Computed values

Task: estimate the rigid-ion Morse (force field) result for SnGe₂SiO₈ in Pm (-4.5% [010] uniaxial strain, lateral dimensions fixed).
Answer: strain-induced change in total energy 33.48 meV per atom and σ (uniaxial, tension positive) -25.94 GPa

Task: estimate the PBEsol result for InGaAlSb3 in P3m1 (-3.6% biaxial strain in the (0001) plane, other dimensions held).
Answer: strain-induced change in total energy 33.98 meV per atom and mean in-plane normal stress in the tension-positive convention -5.096 GPa

Task: estimate the PBE result for Hg4MgSeTe4 in I-4 (+0.75% uniaxial strain along [110]).
Answer: strain-induced change in total energy 0.133 meV per atom and σ (uniaxial, tension positive) 0.195 GPa

Task: estimate the SevenNet-0 (machine-learned potential) result for CoAgCu₆ in P4/mmm ((001) biaxial strain, ε∥ = -3%, ε⊥ = 0).
Answer: strain-induced change in total energy 21.73 meV per atom and mean in-plane normal stress in the tension-positive convention -10.26 GPa

Task: estimate the r²SCAN result for Hg4SnGeSe8 in C2 (+3.6% uniaxial strain along [010]).
Answer: strain-induced change in total energy 2.998 meV per atom and σ (uniaxial, tension positive) 0.961 GPa

Q: What does PBE give for GeSiN₂O in Cm (+1.5% [010] uniaxial strain)?
A: The strain-induced change in total energy is 1.849 meV per atom and the σ (uniaxial, tension positive) is 3.197 GPa.

Task: estimate the PBEsol result for ZrSiO₄ in F4̄3m ((110) biaxial strain, ε∥ = -1.5%, ε⊥ = 0).
Answer: strain-induced change in total energy 7.696 meV per atom and mean in-plane normal stress in the tension-positive convention -3.598 GPa

Q: What does BLYP give for CdSiMoO₆ in P312 (+2.4% [11̄00] uniaxial strain)?
A: The strain-induced change in total energy is 3.587 meV per atom and the σ (uniaxial, tension positive) is 3.948 GPa.

Q: What does MACE-MPA-0 (machine-learned potential) give for Fe₆PtNi in P4/mmm ((110) in-plane biaxial strain of -0.75%)?
A: The strain-induced change in total energy is 0.758 meV per atom and the mean in-plane normal stress in the tension-positive convention is -1.261 GPa.

Q: What does MACE-MPA-0 (machine-learned potential) give for Be₂ZnCdO₄ in Pm (-1% [100] uniaxial strain)?
A: The strain-induced change in total energy is 0.467 meV per atom and the σ (uniaxial, tension positive) is -1.512 GPa.

Task: estimate the WC result for InAlN2 in P3m1 (+1% uniaxial strain along [0001]).
Answer: strain-induced change in total energy 1.073 meV per atom and σ (uniaxial, tension positive) 2.837 GPa

Q: What does r²SCAN give for CdZnO2 in R3m (+3% biaxial strain in the (10-10) plane)?
A: The strain-induced change in total energy is 11.65 meV per atom and the mean in-plane normal stress in the tension-positive convention is 4.554 GPa.